SrHf4Se8 in R-3m / r²SCAN+rVV10 / number of electrons in occupied 5d states per Hf atom: 2.8 / number of electrons in occupied 4p states per Se atom: 4.6 / band center ε_4p − E_F of occupied Se states: -4.01 eV